Within HSE06 hybrid DFT, the gallium-chromium pair (Ga(Si)–Crᵢ) in diamond cubic elemental silicon (charge +1, spin 2, about Cs symmetry, nucleus: Cr with 1 Ga at 2.46 Å and 9 Si at 2.52 to 2.82 Å, part of the defect and with the most spin) (remark: not checked against measurements) is found to have a C_Q(⁵³Cr) of 17.6 MHz and a nuclear quadrupole coupling asymmetry η of 0.29.